CoBaCsF6 (space group Imma); HSE06; sizes of the largest moments within atomic spheres (Co): 3.19 μB; sizes of the largest moments within atomic spheres (F): 0.12 μB